Formula & Space group & System & Method & Surface formation energy [J/m^2] \\
\hline
Mn3Sn & Fm-3m & (331) facet & r²SCAN & 1.15 \\
K2GeSe3 & P-1 & (110) surface & r²SCAN & 0.14 \\
half-Heusler MgPtSb & F-43m & (331) surface & r²SCAN & 0.99 \\
Na2BSO4F3 & P-1 & (100) facet & r²SCAN & 0.21 \\